{"compound": "dissociation of gaseous SrS into Sr and S atoms", "method": "B2GP-PLYP-D3(BJ)//ωB97X-D3(BJ)", "remark": "not checked against measurements", "ΔE_diss(0 K) [eV]": 3.50}
{"compound": "exchange reaction MoF6(g) + AlI3(g) → MoF5I(g) + AlFI2(g)", "method": "ωB97X-D3(BJ)", "length of the newly formed Mo–I bond in the first product [Å]": 2.58, "Mayer bond order (MBO) of the newly formed Mo–I bond in the first product": 1.40, "Hirshfeld charge of Mo in the first product [e]": 1.00, "r_Al–F (new bond in product 2) [Å]": 1.64, "Mayer bond order (MBO) of the newly formed Al–F bond in the second product": 1.14, "Hirshfeld (stockholder) charge on the second product's Al atom [e]": 0.50}
{"compound": "cyclo[CH2CH2CH2CH2CH2CH2CH2CH]* → cyclo[CH2CH2CH2CH2CH2CH2CHCH]* + H* on Al-terminated θ-CuAl2(001)", "method": "optB88-vdW//rev-vdW-DF2", "remark": "not checked against measurements", "energy change of the surface reaction, each species adsorbed on its own [eV]": 0.16}
{"compound": "single Mo atom on suspended monolayer h-BN with a B monovacancy, 6% biaxial tension applied", "method": "RPBE on r2SCAN+rVV10 geometries", "remark": "the same calculation in r2SCAN+rVV10 missed its lab check", "−ΔE_ads at the most stable site, relative to the free atom [eV]": 9.05, "saddle-point energy for passing through, measured from the free-atom limit [eV]": -8.45, "energy at the most stable site relative to an adatom on the pristine sheet [eV]": -9.15, "energy at the through-sheet saddle point with respect to an adatom on the defect-free sheet [eV]": -8.55}
{"compound": "low-density non-crystalline InGaZnO4 (mass density 5.53 g/cm³)", "system": "Zn atom (bonded to 4 O; to 3 O without the defect; 2.18 Å from the defect) at an O vacancy (charge +2; the missing O was bonded to 1 Ga and 2 Zn; nearest metals Zn at 2.2 Å, Ga at 2.3 Å, Zn at 2.5 Å, Zn at 3.1 Å and Ga at 3.7 Å)", "method": "LAK on r2SCAN geometries", "remark": "such values missed their lab check; a learned potential made the glass", "C_Q(⁶⁷Zn) [MHz]": -28.5}
{"compound": "Co(0001) with adsorbed CHC(O)CHCO", "method": "optB88-vdW//rev-vdW-DF2", "remark": "the same calculation in rev-vdW-DF2 missed its lab check", "E_form (ref. CH4(g), H2O(g), H2(g)) [eV]": 5.52}
{"compound": "the aqueous cleavage of the Zr-O bond of ZrF3-OZr(OH)3 (a cluster model of ZrO2) by HCl", "system": "3 further explicit waters, etchant at 1 mol/L, its parts already together, a path on which the metal first binds the new group", "method": "ωB97M-V/C-PCM//B3LYP-D4", "remark": "this method missed its lab check; the metal has fewer neighbors than in many solids, so may react far more easily than its film; the metal may hold too few waters; ωB97M-V's barriers on metals are below measured ones; forms with a further bridge, which can be much lower, were left out", "Gibbs energy of activation at 25 °C taken as the largest increase from the reactants or any preceding minimum on or off the reaction path [kJ mol⁻¹]": 82.8, "decadic logarithm of the Eyring–Polanyi rate per bond in s⁻¹ at 25 °C with the pre-formed etchant complex at 1 mol dm⁻³": -1.7}
{"compound": "a-HfO2 with an OH site density of 6.7 sites/nm²", "system": "methoxo(methyl)bis(methylcyclopentadienyl)hafnium adsorbed on a full inhibitor layer of trimethoxy(propyl)silane (bound by Si(nPr)(OMe)3 + H* → SiC5H13O2* + CH4O; 2.5 per nm²), 1.19 nm² supercell", "method": "transition-state theory on optB88-vdW//r2SCAN+rVV10", "remark": "not checked against measurements; one patch of a glass that a learned potential made; with estimated vibrations", "Arrhenius activation energy of molecular desorption at 250 °C [eV]": 0.98, "log10 of the first-order rate constant for molecular desorption in s⁻¹ at 150 °C": 7.0, "log10 of the first-order rate constant for molecular desorption in s⁻¹ at 250 °C": 9.3, "log10 of the first-order rate constant for molecular desorption in s⁻¹ at 350 °C": 10.8}
{"compound": "CHCNH adsorbed on Rh(111)", "method": "rev-vdW-DF2", "remark": "this method missed its lab check", "E_form (ref. CH4(g), NH3(g), H2(g)) [eV]": 2.59}
{"compound": "gaseous Zr(OEt)⁺", "system": "triplet, cation of: ethoxozirconium", "method": "r2SCAN-D4//ωB97X-D3(BJ)", "remark": "the singlet is spin-contaminated, so the true gap is probably about twice this", "E(singlet) − E(triplet) [eV]": 0.21}
{"compound": "compacted SiO2 glass", "system": "one H2O molecule, min.-energy site, 1 cell, d(center–nearest atom) = 2.65 Å in pristine glass, min. contact d(H···O) = 1.98 Å", "method": "rev-vdW-DF2 on r2SCAN+rVV10 geometries", "remark": "not checked against measurements; the glass is a bond-switching model", "solution energy E_sol (gas-phase reference, negative = bound) [eV]": -0.26}
{"compound": "Ru4Al13", "space_group": "C2/m, #12", "method": "optB88-vdW//rev-vdW-DF2", "ΔfH at T = 298 K within the harmonic approximation [eV per atom]": -0.530}
{"compound": "vacuum-separated Hf0.5Zr0.5O2 (101) slab containing 8 cation planes and constructed from the non-centrosymmetric orthorhombic structure (space group Pca2_1)", "system": "polar axis c, Hf and Zr in alternate planes, at +3% biaxial strain, with 1 × (OH⁻ added on the positive face and H⁺ added on the negative face) per 39 Å² cell", "method": "HSE06 on r2SCAN+rVV10 geometries", "remark": "not checked against measurements; sensitive to the arrangement of H; the k-mesh can miss a band edge", "ionisation potential at the positive polar surface [eV]": 7.77, "ionisation potential at the negatively polarised face [eV]": 5.89, "EA (positive polar face) [eV]": 3.28, "electron affinity (EA) on the face with negative polarisation charge [eV]": 1.40, "computed VBM–CBM gap (counting any surface states) [eV]": 4.49}
{"compound": "clean Ir(111)", "system": "ordered monolayer of the carboxylic acid C19H38O2 (R-COOH → RCOO* + ½ H2, R = octadecyl), areal density 5.24 nm⁻², 1-molecule supercell", "method": "optB88-vdW on rev-vdW-DF2 geometries", "remark": "not checked against measurements; noisy by about 0.05 eV", "bare-surface work function Φ0 [eV]": 5.77}
{"compound": "hydrogen-passivated (2×1) reconstruction of the silicon (001) surface, outside the reaction site", "system": "reaction SiH3CH3(g) → SiH3* + CH3* (dissociative adsorption) at neighbouring atoms of two dimers in one row (bare Si and bare Si), 2.36 nm² surface cell", "method": "rev-vdW-DF2//r2SCAN+rVV10", "remark": "not checked against measurements", "adsorption energy before reaction (negative if bound) [eV]": -0.48, "overall reaction energy, from the separated reactants to the product [eV]": -2.50}
{"compound": "gas-phase dissociative electron attachment e⁻ + AlMe(O2CH) → Al(O2CH) + CH3⁻", "method": "B2GP-PLYP-D3(BJ)//ωB97X-D3(BJ)", "remark": "not checked against measurements", "thermodynamic threshold energy at 0 K [eV]": 1.88}